DFT results

- YWB4 (Pbam): TASK calculated bandgap 0.4 eV
- Sr$_{3}$Sc$_{2}$O$_{6}$ (I4/mmm, #139): HSE06 calculated bandgap 4.1 eV
- Mn$_{4}$Rh$_{2}$As$_{3}$ (Amm2, #38): r2SCAN calculated bandgap 0.0 eV
- La3Ni3Si (C2/m): r2SCAN calculated bandgap 0.0 eV